## Al$_2$Cu in No. 140, Ge-for-Cu substitution (GeCu)
LAK + defect scattering theory results
remark: not checked against measurements
average residual resistivity per at.% over crystal directions, dilute limit: 2.86 μΩ cm per at.%

## Hf$_2$Si in No. 140, Hf interstitial (Hf$_\text{i}$)
r2SCAN + defect scattering theory results
remark: not checked against measurements; another form has nearly the same energy
average residual resistivity per at.% over crystal directions, dilute limit: 48.7 μΩ cm per at.%
a-axis residual resistivity per atomic percent in the dilute limit: 62.2 μΩ cm per at.%
dilute-limit defect resistivity per at.% for current along c: 21.8 μΩ cm per at.%

## RuAl in Pm-3m, interstitial B
LAK + defect scattering theory results
remark: not checked against measurements
specific residual resistivity (dilute limit): 3.17 μΩ cm per at.%

## Mo in Im-3m, I on Mo's site
PBEsol + defect scattering theory results
specific residual resistivity (dilute limit): 7.14 μΩ cm per at.%

## NiSi$_2$ in No. 225, substitutional F (F_Si) in the off-centre configuration
RPBE + defect scattering theory results
remark: not checked against measurements; the real crystal may never be dilute in its defects
specific residual resistivity (dilute limit): 28.7 μΩ cm per at.%

## Ni$_3$Si in No. 221, Cl in an interstitial position (Cl$_\text{i}$)
r2SCAN + defect scattering theory results
remark: not checked against measurements; a host atom left its site as it relaxed; may not be converged with the cell's size
specific residual resistivity (dilute limit): 98.2 μΩ cm per at.%

## Al$_3$Sc in No. 221, Ir-for-Al substitution (IrAl)
LAK + defect scattering theory results
remark: not checked against measurements
specific residual resistivity (dilute limit): 23.1 μΩ cm per at.%

## Al$_2$Ca in No. 227, N in an interstitial position (N$_\text{i}$)
LAK + defect scattering theory results
remark: not checked against measurements
specific residual resistivity (dilute limit): 16.3 μΩ cm per at.%

## OsSi in No. 221, antisite Si on the Os sublattice (SiOs)
r2SCAN + defect scattering theory results
remark: not checked against measurements; spin-orbit coupling would change it
specific residual resistivity (dilute limit): 10.8 μΩ cm per at.%

## AlRh in No. 221, Ni-for-Rh substitution (NiRh)
LAK + defect scattering theory results
remark: not checked against measurements
specific residual resistivity (dilute limit): 4.70 μΩ cm per at.%

## HfAl in Cmcm, off-center N on Al's site
r2SCAN + defect scattering theory results
remark: not checked against measurements
average residual resistivity per at.% over crystal directions, dilute limit: 56.0 μΩ cm per at.%
a-axis residual resistivity per atomic percent in the dilute limit: 21.0 μΩ cm per at.%
b-axis residual resistivity per atomic percent in the dilute limit: 78.9 μΩ cm per at.%
dilute-limit defect resistivity per at.% for current along c: 68.2 μΩ cm per at.%

## AuAl in P21/m, interstitial C, cell with β = 92°
LAK + defect scattering theory results
remark: not checked against measurements; may depend on the cell's size
average residual resistivity per at.% over crystal directions, dilute limit: 25.4 μΩ cm per at.%

## RuSi in Pm-3m, off-center Cl on Ru's site
r2SCAN + defect scattering theory results
remark: not checked against measurements
specific residual resistivity (dilute limit): 24.4 μΩ cm per at.%

## SiY in No. 63, Y interstitial (Y$_\text{i}$)
RPBE + defect scattering theory results
remark: not checked against measurements
average residual resistivity per at.% over crystal directions, dilute limit: 51.7 μΩ cm per at.%

## Al$_5$W in No. 182, W interstitial (W$_\text{i}$)
PBEsol + defect scattering theory results
remark: not checked against measurements; only the initial slope, as a whole at.% may add far less; a host atom left its site as it relaxed; may depend on the cell's size
average residual resistivity per at.% over crystal directions, dilute limit: 69.4 μΩ cm per at.%

## MoSi$_2$ in No. 139, Nb-for-Mo substitution (NbMo)
PBEsol + defect scattering theory results
remark: not checked against measurements; only the initial slope, as a whole at.% may add far less; may not be converged with the cell's size
average residual resistivity per at.% over crystal directions, dilute limit: 20.0 μΩ cm per at.%

## CoSi in No. 198, Sn-for-Co substitution (SnCo)
r2SCAN + defect scattering theory results
remark: not checked against measurements; only the initial slope, as a whole at.% may add far less; may not be converged with the cell's size
specific residual resistivity (dilute limit): 2830 μΩ cm per at.%

## WSi2 in I4/mmm, W on Si's site
PBEsol + defect scattering theory results
remark: not checked against measurements; only the initial slope, as a whole at.% may add far less; may not be converged with the cell's size; spin-orbit coupling would change it
average residual resistivity per at.% over crystal directions, dilute limit: 55.6 μΩ cm per at.%

## CoSi$_2$ in No. 225, Ru-for-Si substitution (RuSi)
LAK + defect scattering theory results
remark: not checked against measurements
specific residual resistivity (dilute limit): 22.7 μΩ cm per at.%

## AlCu in No. 12, W-for-Al substitution (WAl), Al 2d site, unit cell with β = 125°
LAK + defect scattering theory results
remark: not checked against measurements
average residual resistivity per at.% over crystal directions, dilute limit: 47.2 μΩ cm per at.%

## Si$_2$Ti in No. 70, antisite Ti on the Si sublattice (TiSi), a < b < c
r2SCAN + defect scattering theory results
remark: not checked against measurements
average residual resistivity per at.% over crystal directions, dilute limit: 26.7 μΩ cm per at.%
a-axis residual resistivity per atomic percent in the dilute limit: 26.0 μΩ cm per at.%
b-axis residual resistivity per atomic percent in the dilute limit: 28.9 μΩ cm per at.%
dilute-limit defect resistivity per at.% for current along c: 25.3 μΩ cm per at.%

## Al in Fm-3m, interstitial O
r2SCAN + defect scattering theory results
specific residual resistivity (dilute limit): 3.14 μΩ cm per at.%

## NbSi$_2$ in No. 180, P in an interstitial position (P$_\text{i}$)
LAK + defect scattering theory results
remark: not checked against measurements
average residual resistivity per at.% over crystal directions, dilute limit: 62.4 μΩ cm per at.%

## AlZr in No. 63, substitutional C (C_Al) in the off-centre configuration
r2SCAN + defect scattering theory results
remark: not checked against measurements
average residual resistivity per at.% over crystal directions, dilute limit: 46.9 μΩ cm per at.%
a-axis residual resistivity per atomic percent in the dilute limit: 17.9 μΩ cm per at.%
b-axis residual resistivity per atomic percent in the dilute limit: 66.3 μΩ cm per at.%
dilute-limit defect resistivity per at.% for current along c: 56.5 μΩ cm per at.%